Calculated properties

AgCu7PbN3 (Cm), two solute atoms far from each other by PBEsol (remark: doubtful: the cells may differ in a second way, such as a distortion that only some of them made, so their differences needn't come from the stated change) → shortest Pb–Pb distance 4.831 Å